{"compound": "the reaction MoOCl4* + Si(CH3)3* → MoOCl3* + SiCl(CH3)3* on Mo(110)", "method": "harmonic transition-state theory on rev-vdW-DF2", "remark": "this method missed its lab check on barriers; the barrier may be far too high, as the path may not begin at the reactant's lowest pose; only an estimate, as no saddle converged", "log10 of the forward rate constant in site⁻¹ s⁻¹ at 200 °C and unit coverages": -10.4, "log10 of the forward rate constant in site⁻¹ s⁻¹ at 300 °C and unit coverages": -6.1, "log10 of the forward rate constant in site⁻¹ s⁻¹ at 400 °C and unit coverages": -3.1, "log10 k_b (s⁻¹ per site, unit coverages) at 300 °C": -2.1}
{"compound": "Pt(CH3)(CO) on the Si-terminated PtSi(011) surface (axes b < a < c)", "method": "r2SCAN+rVV10//rev-vdW-DF2", "remark": "the same calculation in rev-vdW-DF2 missed its lab check; a pose with a barely broken bond is lower; some starts fell apart, so it may be short-lived", "E_form using solid Pt and CH4, H2O and H2 gases as references [eV]": 1.92}
{"compound": "aqueous cleavage of the Si-O bond of Si(OH)3-OSiH3 (a cluster model of SiO2) by water (helped by NH4⁺)", "system": "associative pathway, 3 additional explicit waters, etchant concentration 1 mol/L", "method": "ωB97M-V/C-PCM//B3LYP-D4", "remark": "this method missed its lab check; in ωB97M-V/SMD it lies below a neighboring minimum, so is no barrier from that side", "activation free energy ΔG‡ from the isolated reactants to TS1 at 25 °C (H transfer with formation of the Si-O bond) [kJ mol⁻¹]": 90.6, "ΔG‡(TS2, H transfer) measured from the separated reactants at 25 °C [kJ mol⁻¹]": 91.3, "ΔG(TS3, Si–O cleavage) vs. separated reactants at 25 °C [kJ mol⁻¹]": 80.5}
{"compound": "a shorted capacitor of polar (Pca21) ZrO2 (111) between Ti(0001) electrodes", "system": "6 cation planes thick, hcp Ti strained to fit the film, single domain, polarization counted from cubic fluorite", "method": "r2SCAN+rVV10", "remark": "not checked against measurements; the electrode is strained by up to 7.4%; an electrode reconstructed; an interface reacted", "out-of-plane polarization at the film center normalized to the bulk value [%]": 108}